First-principles data

compound; space group; system; theory; remark; result
Pt3PdZn2Si4; C2; -; PET-OMat-S (machine-learned potential); -; enthalpy of formation -0.5 eV per atom
ScYGe; P4/nmm; -; vdW-DF3-opt2; -; density of states N(E) averaged over approximately EF ± 0.2 eV 1.055 states/eV per atom
Ga5RuLa; P4/mmm; -; WC; -; enthalpy of formation -0.5 eV per atom
In2AgSbS2; I-4m2; -; HSE06; -; theoretical minimum direct band gap 0.265 eV
Al2Ga2SrBa; P4mm; -; HSE12; -; V/N 27 A^3/atom
InRuMg2; Imm2; -; WC; -; "density of states N(E) averaged over approximately EF ± 0.2 eV 0.308 states/eV per atom; mean Fermi velocity ⟨vF⟩ 4.434 10⁵ m/s"
lithium niobite; P63/mmc; -2% biaxial strain in the (10-10) plane; HSE06; without LO-TO splitting; highest phonon wavenumber at q = 0 (without LO–TO splitting) 752 1/cm
AgCuSc2Se4; Cm; -; PET-OMat-S+D3(BJ) (machine-learned potential); -; V/N 21 A^3/atom
Zn3VNb2Ti6; Cmmm; -2.4% biaxial strain in the (001) plane; HISS; -; "density of states N(E) averaged over approximately EF ± 0.4 eV 0.709 states/eV per atom; E_strained − E_unstrained 5.642 meV/atom; average of the two in-plane principal stresses (tension taken as positive) -1.627 GPa"
AgScSrSe3; Cmcm; -; r²SCAN+D3(BJ)-ATM; -; enthalpy of formation -1.6 eV per atom
Ta2SiGe; P2/m; -; PET-OMAD-S (machine-learned potential); without LO-TO splitting; highest phonon wavenumber at q = 0 (without LO–TO splitting) 382 1/cm
Ag2HfCl6; P-31m; -; r²SCAN+D3(BJ); doubtful; mh* (harmonic average over directions) 1.916 m_0